Simulation summary

According to r2SCANh, Cs1 Fe1 O2 in Ima2, No. 46 has an electronic band gap (r2SCANh hybrid meta-GGA) of 4.26 eV and an E$_{g}$,dir − E$_{g}$ (r2SCANh) of 0.07 eV.
At the DFT (r2SCAN) level, Co1 Li2 Se2 in Ibam, No. 72 shows an atomic volume of 20.4 Å³ per atom.
At the r2SCAN+rVV10 level, As2 Na4 Zn1 in R$\bar{3}$m, No. 166 shows a crystal density of 2.77 g/cm^3, a formation energy with respect to competing phases of 14 meV per atom and an E$_{coh}$ of 2.29 eV atom⁻¹.
At the DFT (r2SCAN) level, Fe4 Ga4 Re1 Ru7 in P$\bar{4}$3m, No. 215 shows a calculated VBM–CBM gap of 0.00 eV.